Calculated properties

HSE06@PBE run on InGaAsP (space group No. 26), (010) face, film 7.2 angstroms in thickness finished: calculated Eg^dir = 1.757 eV
revPBE run on zinc-blende GaAs, (110) face, film 10.0 angstroms in thickness finished: calculated Eg^dir = 1.124 eV [measured: bulk GaAs (zincblende, F-43m): band gap = 1.42 eV (298 K)]
HSE06@PBE run on YSeH (space group No. 187) finished: calculated Eg^dir = 2.842 eV
PBE0@PBE run on wurtzite AlP (space group No. 186) finished: calculated Eg^dir = 3.872 eV [measured: AlP (zincblende, F-43m): smallest direct gap = 3.62 eV (300 K, excitonic gap, photoluminescence)]
HSE06@PBE run on silver phosphide (AgP2) (space group No. 14) finished: calculated Eg^dir = 1.325 eV
optB86b-vdW run on PtSSe (space group No. 12), atomically thin sheet, 2-layer finished: calculated Eg^dir = 1.016 eV
HSEsol run on copper gallium aluminum oxide (Cu2GaAlO4) (space group No. 58), (001) face, film 4.4 angstroms in thickness finished: calculated Eg^dir = 2.275 eV
PBE0@PBE run on barium lead tin sulfide (BaPbSn2S4) (space group No. 12) finished: calculated Eg^dir = 1.848 eV
HSE06@PBE run on indium gallium selenide (In2GaSe3) (space group No. 8) finished: calculated Eg^dir = 0.941 eV
HSE06@PBE run on SnGeSb4Te8 (space group C2/m) (remark: doubtful: the step to a band edge, which was taken from another method's bands, may not hold here) finished: calculated Eg^dir = 0.286 eV
revPBE run on yttrium scandium nitride (YSc2N3) (space group No. 71), (010) face, film 9.4 angstroms in thickness finished: calculated Eg^dir = 0.179 eV
PBE run on TaNbO5 (space group P21/m), (010) surface, 5.8 Å film finished: calculated Eg^dir = 2.538 eV